First-principles data

HSE06 hybrid DFT run on AuInBi (space group P63mc), (11-20) surface, 9.0 Å film (remark: doubtful: it includes the strain energy of another functional's geometry) finished: E_surf = 0.28 J m-2
WC run on (11-20)-oriented Al2 As5 B1 Ga2 surface (space group #160), d_slab = 7.8 Å finished: conduction band minimum below the vacuum level = 4.08 eV
HSE06 hybrid DFT run on As2 Cd2 P1 Sb1 Si2 (space group #5) finished: modulus of rigidity (Hill average) = 34.56 GPa, Young's modulus E in the Hill approximation = 88.54 GPa, enthalpy of mixing ΔH_mix from the I212121 end members CdSiPAs and CdSiSbAs = 2.872 meV atom⁻¹, Hill-averaged Poisson ratio = 0.281, vL (polycrystal) = 4.800 km s⁻¹, transverse sound velocity vt of the polycrystalline aggregate = 2.650 km s⁻¹
HSE12 run on (110)-oriented Al1 In3 Pd4 surface (space group #123), d_slab = 6.6 Å finished: calculated bandgap = 0.00 eV